First-principles data

## amorphous InGaZnO4 generated with a cooling rate of 270 K/ps, O atom (bonded to 1 In, 1 Ga and 2 Zn; to 1 In, 1 Ga and 1 Zn without the defect; 2.52 Å from the defect) at an O vacancy holding one H (charge -1; as H on metal; the missing O was bonded to 1 In, 1 Ga and 1 Zn; nearest metals Zn at 1.6 Å, In at 2.0 Å, Ga at 2.5 Å, Zn at 3.1 Å and Zn at 3.5 Å)
r2SCAN results
remark: not checked against measurements; a learned potential made the glass; it may ionize in a larger cell; metals trap two of the electrons, and in HSE06 such forms are almost never as stable as charge +1; includes a lasting rearrangement of the glass; without the cell's charged background, about 0.2 eV higher per unit of positive charge; with the core hole its sign may differ
initial-state O 1s binding-energy shift (relative to its element's mean in the defect-free film): -0.22 eV
initial-state O 1s binding-energy shift (relative to the same atom without the defect): 0.32 eV